Simulation summary

triclinic BaB₂SiSe₆ [P1], neutral Vac(Se) defect (site 1 of 6), 30-atom cell, from the pure elements
functional: WC
remark: doubtful: it includes the strain energy of another functional's geometry
ΔE_f: 2.11 eV

rhombohedral ordered Sn₀.₂₅Ge₀.₇₅Te [R3m], neutral Ge(Sn) defect, 32-atom cell, from the pure elements
functional: r²SCAN+rVV10+SOC
remark: doubtful: it includes the strain energy of another functional's geometry
ΔE_f: 0.40 eV

tetragonal Ti₂WIn [P4/mmm], neutral Vac(W) defect, 32-atom cell, from the pure elements
functional: vdW-DF3-opt1
remark: doubtful: it includes the strain energy of another functional's geometry
ΔE_f: 2.31 eV

rhombohedral FeCo₄Ga₃ [R3̄m], neutral Vac(Fe) defect, 32-atom cell, from the pure elements
functional: PET-OMat-S (machine-learned potential)
ΔE_f: 1.75 eV

orthorhombic Zr₂Sn [Pnma], neutral Zrᵢ defect, 24-atom cell, Zr-rich
functional: DFT-PBEsol
ΔE_f: 4.61 eV

La8AsSe4S3 [R-3m], neutral La vacancy (next to 3 S and 3 Se), 32-atom cell, from the pure elements
functional: PET-MAD-S 1.6 (machine-learned potential)
ΔE_f: 2.14 eV

rhombohedral ordered K₀.₅Na₀.₅SnCl₃ [R3], neutral Vac(Cl) defect (site 2 of 2), 40-atom cell, from the pure elements
functional: SevenNet-0 (machine-learned potential)
ΔE_f: 1.88 eV

orthorhombic WMo₂Ru₅ [Fmm2], neutral Ru(W) defect, 32-atom cell, from the pure elements
functional: DFT-HSE06
remark: doubtful: it includes the strain energy of another functional's geometry
ΔE_f: 0.58 eV